DFT results

Within r²SCAN, Yb-doped polar orthorhombic Hf₀.₅Zr₀.₅O₂ (Pca2₁) with Yb on 6.25% of cation sites and charge-compensating vacancies on 1.56% of O sites (no applied stress, one SQS realization with cell contents Hf₁₅Zr₁₅Yb₂O₆₃) is found to have a mean static permittivity (at fixed strain) of 23.3, a static permittivity along the long axis a (at fixed strain) of 20.2, a static permittivity along b (at fixed strain) of 24.8 and a static permittivity along the polar axis c (at fixed strain) of 25.0.
Within ωB97M(2)//PBE0-D3(BJ), the gas-phase reaction LaCp3(NH2Me) → LaCp3 + MeNH2 (remark: not checked against measurements) is found to have a bond dissociation enthalpy at 298 K of 86.7 kJ/mol.